Q: What does r2SCAN ΔSCF on r2SCAN+rVV10 geometries give for a surface Hf atom (bonded to 6 O, and to N of the adsorbate; 1.8 Å below the adsorbate-free surface's top heavy atom) beside intact adsorbed trisilylamine on hydroxylated monoclinic HfO2(-111), with 2.3 terminal OH and 2.3 bridging OH per nm² (coverage 0.76 per nm²) (remark: its lab check passed, but had no case like this; less sure for a transition metal in a compound)?
A: The XPS chemical shift of Hf 4f7/2 from the substrate component is 0.02 eV, the initial-state contribution to the Hf 4f7/2 core-level shift relative to the substrate peak is -0.02 eV and the Hf 4f7/2 final-state shift vs. the substrate line is 0.04 eV.

Task: estimate the PBEsol ΔSCF on r2SCAN+rVV10 geometries result for a Hf atom (in C2H8HfInO3; bonded to 3 O, and to 2 O of the surface) of the adsorbed product of the step Hf-O-H* + InMe3 → Hf-O-InMe2* + CH4 (earlier: HfCl4 binds at O-H and loses Cl as HCl, then H2O replaces the grafted group's Cl with OH, releasing HCl (three times)) on α-cristobalite SiO2(101) with 4.9 single silanols per nm² (coverage 0.61 per nm²) (remark: not checked against measurements; the product may have lower forms; less sure for a transition metal in a compound).
Answer: shift in Hf 4f7/2 core ionisation energy relative to hafnium attached to 4 Cl in HfCl4 gas -1.76 eV

Q: What does HSE06 ΔSCF on r2SCAN+rVV10 geometries give for a Hf atom (bonded to 4 Cl, and to 2 N of the surface) of intact adsorbed HfCl4 on β-Si3N4(10-10) with 4.5 NH2 and 4.5 NH per nm² (coverage 0.76 per nm²) (remark: not checked against measurements; less sure for a transition metal in a compound)?
A: The shift in Hf 4f7/2 core ionisation energy relative to hafnium attached to 4 Cl in HfCl4 gas is -3.14 eV.